Simulation summary

HSE06 gives $\mathrm{F_{i}}^{0}$ in triclinic Ge$_3$PO$_4$F$_3$ [P1, triclinic] (pure-element reservoirs, 33-atom supercell) an energy of formation of -1.80 eV.
Measurements on MgTiO3 (R-3) find a band gap of 3.7 eV (geikielite). GW (G0W0 from r2SCAN) predicts that geikielite (magnesium titanium trioxide) has a calculated largest eigenvalue gap in the neighborhood of the Fermi level of 5.831 eV and a calculated occupied-unoccupied gap of 5.831 eV.
PBEsol gives tetragonal ZnHfN$_2$ (zinc hafnium nitride) [I$\bar{4}$2d, tetragonal] (remark: doubtful) a directionally averaged hole effective mass (harmonic mean) of 1.370 mₑ.
PBEsol+SOC predicts that $\mathrm{P_{O}}$ (site 4 of 4) in monoclinic BaH$_2$O$_7$Cl$_2$ [C2/c, monoclinic] (1 in every 14 substituted) has a calculated occupied-unoccupied gap of 0.690 eV.
PBEsol predicts that trigonal CsPbTlCl$_6$ (cesium lead thallium chloride) [P312, trigonal] has an arithmetic mean of the Voigt and Reuss shear moduli of 3.56 GPa, an aggregate Young's modulus Y (VRH) of 9.76 GPa, an elastic constant C$_{11}$ of 22.79 GPa, an elastic constant C$_{12}$ of 16.63 GPa and an elastic constant C$_{13}$ of 9.54 GPa.
OFR2 gives a neutral Ir interstitial in IrAl5 [I4/mcm] (48-atom cell) an electronic density of states near the Fermi level (within about 0.4 eV) of 0.277 states/eV per atom.
HSE06 gives tetragonal Ta$_2$W$_2$VC$_5$ (tantalum tungsten vanadium carbide) [I4/mmm, tetragonal] a calculated bandgap energy of 0.00 eV.
LDA gives a 2D sheet of rhombohedral HfTeHI [R3m, rhombohedral] (2-layer) a directionally averaged hole effective mass (harmonic mean) of 0.815 mₑ.
PET-OMAD-S (machine-learned potential) gives orthorhombic BaLa$_2$Ru$_6$Sb$_6$ (barium lanthanum ruthenium antimonide) [Fmmm, orthorhombic] a V/N of 22.0 Å3/atom.
PBEsol gives the (110) surface of Pb4SSe2Te [P4/mmm] (6.2 Å film) a specific surface energy of 0.14 J/m2.
r²SCAN gives orthorhombic Co$_6$NiPd intermetallic [Pmm2, orthorhombic] an electronic density of states near the Fermi level (within about 0.4 eV) of 0.773 states/eV per atom, a spin polarization around the Fermi energy of -68.49 % and a largest local spin magnetic moment μ$_{spin}$ of 1.890 μB.
HSE06 gives Ag2In9Pb [P1] (middle pair) (remark: doubtful: it includes the strain energy of another functional's geometry) a defect pairing energy (negative when pairing is favourable) of -0.105 eV.
HSE06 gives $\mathrm{Ag_{Cd}}$ in cubic rubidium trifluorocadmate (1 in every 7 substituted) (remark: doubtful: it includes the strain energy of another functional's geometry) an energy of substitution of 3.68 eV.
HISS gives a 2D sheet of trigonal manganese(II) fluorosulfate [P$\bar{3}$, trigonal] (2-layer) an electron affinity χ of 1.35 eV.
LDA predicts that tetragonal CaScTiPt$_2$ intermetallic [I$\bar{4}$m2, tetragonal] (remark: doubtful: it includes the strain energy of another functional's geometry) has an E$_{form}$ of -0.86 eV/atom.
PBEsol predicts that triclinic Pd$_8$CdGa$_3$ intermetallic [P1, triclinic] has an E$_{form}$ of -0.54 eV/atom.
HSE06 gives $\mathrm{V_{Si}}^{0}$ (site 1 of 3) in monoclinic SnSi$_5$Ge$_6$ [P2, monoclinic] (24-atom supercell) a calculated occupied-unoccupied gap of 0.000 eV.
r2SCAN+rVV10 gives a vanadium-for-Hf substitution in orthorhombic hafnium pentatelluride [Cmcm, orthorhombic] (1 in every 6 substituted) (remark: doubtful: the moment doesn't fit the electron count, so bands are partly filled on this k-mesh) a M$_{tot}$ per cell of 1.273 μB and a largest local spin magnetic moment μ$_{spin}$ of 1.644 μB.
PBEsol predicts that $\mathrm{V_{Al}}^{0}$ in tetragonal ZnGa$_8$Al$_2$ intermetallic [P4/mmm, tetragonal] (33-atom supercell) has an electronic density of states near the Fermi level (within about 0.4 eV) of 0.388 states/eV per atom.
Experiment gives undoped SnTe (Fm-3m) a band gap of 0.3 eV (0 K). r2SCANh gives $\mathrm{S_{Te}}$ in NaCl-type tin monotelluride (doped with 6.25% sulfur) a calculated largest eigenvalue gap in the neighborhood of the Fermi level of 0.485 eV.
r²SCAN predicts that Al substituting for Sn in AuSn2 [C2/c] (1 in 16) has an energy of substitution of 0.05 eV.
HSE06 predicts that a (010)-oriented film of Sr$_3$Al$_2$Ge$_2$ (strontium aluminum germanide) (≈7 Å thick, Al → In substitution at the outermost Al sites) has a calculated bandgap energy of 0.00 eV.
PBEsol predicts that tetragonal NbKCsFrO$_4$ [I$\bar{4}$, tetragonal] has an E$_{form}$ of -2.18 eV/atom.
r²SCAN gives $\mathrm{As_{O}}$ (next to 2 Ge and 1 Sn) in orthorhombic ordered Sn$_{0.5}$Ge$_{0.5}$O$_2$ [Cmmm, orthorhombic] (1 in every 16 substituted) an a-axis length of 6.478 Å, a lattice constant b of 6.874 Å, a unit-cell edge length c of 3.114 Å, an avg. dopant–NN distance (3 neighbors) of 2.349 Å and a volumetric strain based on volume per atom of 8.315 %.
MACE-MPA-0 (machine-learned potential) gives a vanadium-for-Ta substitution (10-fold site) in tetragonal Ta$_2$Ni$_3$ intermetallic [P4/nmm, tetragonal] (1 in every 16 substituted) an energy of substitution of 0.61 eV.
PET-MAD-S 1.6 (machine-learned potential) predicts that rhombohedral ordered Mg$_{0.4}$Cd$_{0.6}$S$_{0.2}$Se$_{0.8}$ [R3m, rhombohedral] (remark: without LO-TO splitting) has a highest-frequency Γ mode without LO–TO splitting of 337 cm^-1.
r²SCAN gives $\mathrm{Ag_{Pd}}$ (12-fold site) in monoclinic La$_3$Pd$_5$Si (lanthanum palladium silicide) [C2/m, monoclinic] (1 in every 20 substituted) an energy of substitution of 1.02 eV.
PBEsol predicts that a (11$\bar{2}$0)-oriented surface of rhombohedral LaAuCu$_2$ intermetallic [R3m, rhombohedral] (slab thickness = 8.6 Å) has an electronic density of states near the Fermi level (within about 0.2 eV) of 0.608 states/eV per atom.
PBEsol gives a rhombohedral ordered Cd$_{0.8}$Zn$_{0.2}$Se$_{0.2}$Te$_{0.8}$(11$\bar{2}$0) slab [R3m, rhombohedral] (slab thickness = 4.5 Å) a specific surface energy of 0.23 J/m2.
PBEsol predicts that monoclinic ordered Ba$_{0.5}$Sr$_{0.5}$CdSbBr [P2/m, monoclinic] has a crystal density of 5.435 g/cm^3, a mean nearest-neighbour (NN) spacing of 2.970 Å, an a-axis length of 8.265 Å, a lattice constant b of 4.775 Å, a unit-cell edge length c of 13.49 Å and a lattice angle β of the conventional cell of 101.6 °.
HSE06 gives hexagonal Ca$_3$TeC$_3$ [P$\bar{6}$m2, hexagonal] a median photon energy hν for optical transitions of 5.758 eV.
HISS gives a (110)-oriented surface of tetragonal Hf$_2$NbAg intermetallic [P4/mmm, tetragonal] (slab thickness = 7.1 Å) an E$_{vac}$ − E$_F$ of 4.28 eV.